DFT results

ordered Mg0.25Zn0.75S0.75Te0.25 (P3m1, No. 156), +4.5% shear strain between [0001] and [1-100]
functional: PBEsol0
computed energy band gap: 1.91 eV

MnTi2Se4 (C2/m), spins up-up-down
functional: AM05
highest spin magnetic moment among all atomic sites: 3.568 μB
energy difference ΔE with respect to the FM-initialised solution: 24.65 meV per Mn atom

WMo5N3 (P3m1), +3% biaxial strain in the (0001) plane, other dimensions held
functional: r2SCAN+SOC
N(E) within ~0.2 eV of E_F: 0.581 states/eV per atom
energy difference ΔE with respect to the unstrained lattice: 47.24 meV per atom
mean in-plane normal stress in the tension-positive convention: 19.53 GPa

Na2TiN2 (P-3m1, No. 164)
functional: SevenNet-0 (machine-learned potential)
remark: doubtful: it relaxed to a cell whose proportions differ from the given one's by over 8%
E_f: -0.66 eV atom⁻¹

Pd5CuSn4 (P4/mmm, No. 123)
functional: SG4
N(E) within ~0.2 eV of E_F: 0.434 states/eV per atom

La6FeCoSn2 (I4mm, No. 107), -3% uniaxial strain along [100]
functional: mBEEF
N(E) within ~0.2 eV of E_F: 0.578 states/eV per atom

ReB3 (R-3m)
functional: GGA-PBEsol
average volume per atom: 9.0 Å³ per atom

AgFeSnSe4 (Imma, No. 74), -1% biaxial strain in the (001) plane
functional: HSEsol
highest spin magnetic moment among all atomic sites: 1.344 μB

Os4Si3Ge3 (C222)
functional: DFT-LDA
remark: doubtful: it includes the strain energy of another functional's geometry
E_f: -0.26 eV atom⁻¹

Ti2Co3NiAl10 (Amm2, No. 38), +1.6% uniaxial strain along [010]
functional: EAM (force field)
energy difference ΔE with respect to the unstrained lattice: 1.165 meV per atom
uniaxial normal stress (compression negative): 1.479 GPa

ordered PbCdS0.5Se1.5 (Cm, No. 8)
functional: WC
computed energy band gap: 0.52 eV

CrVO4-type indium vanadate
functional: r2SCAN meta-GGA
shear modulus (VRH average): 45.20 GPa
isotropic Young's modulus in the Voigt–Reuss–Hill (VRH) scheme: 115.7 GPa
ν_VRH: 0.280
longitudinal acoustic velocity (polycrystalline average): 5.613 km/s
shear sound speed (polycrystalline): 3.104 km/s

Mo5Ga2C3 (R-3m, No. 166)
functional: PET-OMat-S (machine-learned potential)
shear modulus (VRH average): 96.86 GPa
isotropic Young's modulus in the Voigt–Reuss–Hill (VRH) scheme: 248.7 GPa
C11: 296.2 GPa
C12: 107.2 GPa
C13: 155.7 GPa
C33: 303.9 GPa

NbAu (Pnma, No. 62)
functional: GGA-PBEsol
N(E) within ~0.4 eV of E_F: 0.819 states/eV per atom
shear modulus (VRH average): 61.41 GPa
isotropic Young's modulus in the Voigt–Reuss–Hill (VRH) scheme: 167.0 GPa
ν_VRH: 0.360
longitudinal acoustic velocity (polycrystalline average): 4.491 km/s
shear sound speed (polycrystalline): 2.102 km/s

ordered InTe0.5Se0.5 (Fmmm, No. 69)
functional: r2SCAN meta-GGA
unit cell dimension a: 7.049 Å
b: 11.88 Å
c lattice constant: 11.89 Å
crystallographic density D_x: 5.819 g/cc
mean nearest-neighbour distance: 2.901 Å
d_min(Se–first shell): 2.630 Å

InGaS3 (P61, No. 169), +2% biaxial strain in the (0001) plane
functional: HSE06 hybrid DFT
perpendicular strain ε_⊥ along the (0001) normal: -1.141 %